BaHf(BO3)2(0001) slab (space group R-3c)
functional: r²SCAN+rVV10
remark: may be polar
surface energy: 1.93 J/m2

α-manganese molybdate(110) slab
functional: DFT (r2SCAN)
ionization energy: 5.36 eV